Compound; Space group; System; Method; Softest optical mode frequency at q = 0 (negative if unstable) [cm⁻¹]
Cd₂PI; R3m; +1.5% biaxial strain in the (0001) plane, other dimensions held; PET-OMat-S+D3(BJ) (machine-learned potential); 30.79
Ni₇Ru; Fm3̄m; -; PBEsol; 127.7
Ba₂PbTiO₆; P4/mmm; -; MACE-MPA-0 (machine-learned potential); -303.0
SiGe; Pmm2; +1.6% biaxial strain in the (001) plane; PET-OMat-S (machine-learned potential); 98.60
HfRuV₂S₈; P2/m; -; MACE-MPA-0 (machine-learned potential); 56.95
wurtzite indium monophosphide; P6₃mc; -; MACE-MPA-0 (machine-learned potential); 59.34
CaSrZr2O6; P4/mmm; -; rigid-ion Morse (force field); -176.2
HgZnTe2; P-4m2; +1.5% biaxial strain in the (110) plane; PBE; 31.76